crystal; space group; system; lab value; method; remark; result
Ru5Rh2; C2/m; -; -; PBEsol; -; DOS within ~0.4 eV of E_F 1.047 states/eV per atom
In2 Mg1 Sn1; Cmmm, #65; -; -; revPBE; doubtful; DOS within ~0.4 eV of E_F 0.423 states/eV per atom
Au1 Ga2 In1 Sb4; Pm, #6; -; -; PBEsol; -; DOS within ~0.4 eV of E_F 0.369 states/eV per atom
ordered Sr0.625Ca0.375; I4/mmm, #139; -; -; r2SCAN+D4; -; DOS within ~0.4 eV of E_F 1.177 states/eV per atom
ruthenium; Fm-3m, #225; -; Ru (hcp, P63/mmc): shear modulus = 173 GPa, Young's modulus = 432 GPa; PBEsol; -; "DOS within ~0.4 eV of E_F 1.061 states/eV per atom; isotropic shear modulus μ (Hill approximation) 205.2 GPa; polycrystalline Young's modulus (Hill) 513.4 GPa; elastic constant C11 521.0 GPa; elastic constant C12 255.3 GPa; elastic constant C44 274.5 GPa"
Re1 W1; Cmmm, #65; -; -; PBE; -; DOS within ~0.4 eV of E_F 0.816 states/eV per atom
Ta6CN2; P312; -; -; PBE; -; DOS within ~0.4 eV of E_F 0.304 states/eV per atom
molybdenum phosphide; P63/mmc, #194; neutral Mo vacancy (V_Mo) (site 2 of 2), cell size N_atoms = 32; -; LAK; -; DOS within ~0.4 eV of E_F 0.387 states/eV per atom
HfMoCo4; F-43m; neutral Mo-on-Co antisite, 24-atom cell; -; PBEsol; -; "DOS within ~0.4 eV of E_F 1.444 states/eV per atom; spin polarisation near the Fermi level -0.82 %; total spin moment per cell 0.646 μ_B; largest local magnetic moment (spin contribution) 0.067 μ_B"
NbWS3Se; P3m1; -; -; r2SCAN+D3(BJ)+SOC; doubtful; DOS within ~0.4 eV of E_F 0.376 states/eV per atom
C4 Si3 Ta1; P3m1, #156; neutral C vacancy (V_C) (site 2 of 4), cell size N_atoms = 32; -; AM05; -; DOS within ~0.4 eV of E_F 0.303 states/eV per atom
Ba2 O6 Sb1 V1; P4/mmm, #123; neutral H at an interstitial site (H_i), cell size N_atoms = 30; -; vdW-DF-cx; -; "DOS within ~0.4 eV of E_F 0.242 states/eV per atom; spin polarisation near the Fermi level 78.56 %; total spin moment per cell 4.442 μ_B; largest local magnetic moment (spin contribution) 1.613 μ_B"
C1 Nb1 Ti1; P3m1, #156; Zr incorporated on the Nb sublattice (Zr_Nb), 1 out of 9; -; PBE; -; DOS within ~0.4 eV of E_F 0.813 states/eV per atom
Nb3Te4; P63/m; -; -; PBEsol; -; DOS within ~0.4 eV of E_F 0.435 states/eV per atom
Ba2 O6 Ta1 Ti1; P4/mmm, #123; neutral Ba vacancy (V_Ba), cell size N_atoms = 30; -; PBEsol; -; DOS within ~0.4 eV of E_F 0.132 states/eV per atom
Mo1 Se4 Ta1; P-6m2, #187; -; -; r2SCAN+rVV10; -; DOS within ~0.4 eV of E_F 0.345 states/eV per atom
B1 La1 Rh3; Pm-3m, #221; C incorporated on the B sublattice (C_B), 1 out of 8; -; PBEsol; doubtful; DOS within ~0.4 eV of E_F 0.488 states/eV per atom
Zn2Al5; C2/m; neutral Zn interstitial, 35-atom cell; -; PBEsol; -; DOS within ~0.4 eV of E_F 0.365 states/eV per atom
Mo1 N2 Zr1; P-6m2, #187; -; -; LDA; -; DOS within ~0.4 eV of E_F 0.289 states/eV per atom
Ni5 Pd2 Pt1; P4/mmm, #123; -; -; PBEsol; -; "DOS within ~0.4 eV of E_F 1.500 states/eV per atom; spin polarisation near the Fermi level -55.66 %; largest local magnetic moment (spin contribution) 0.781 μ_B"
B2 Co2 Fe1 Ni1; Cm, #8; -; -; PBEsol; -; "DOS within ~0.4 eV of E_F 1.020 states/eV per atom; spin polarisation near the Fermi level -42.04 %; largest local magnetic moment (spin contribution) 1.811 μ_B"
C1 Nb1 Ta1; P2/m, #10; Cl incorporated on the C sublattice (Cl_C) (next to 2 Nb and 4 Ta), +1% biaxial strain in the (001) plane ({10-10} of the parent hexagonal lattice), 12.5% Cl doping; -; PBE; -; DOS within ~0.4 eV of E_F 0.422 states/eV per atom
N1 P3 Ta2 Ti2; I4/mmm, #139; -; -; PBE+rVV10L; -; DOS within ~0.4 eV of E_F 0.685 states/eV per atom
C1 Hf1 N3 Zr3; R3m, #160; neutral Zr vacancy (V_Zr) (site 2 of 3), cell size N_atoms = 32; -; PBE; -; DOS within ~0.4 eV of E_F 0.256 states/eV per atom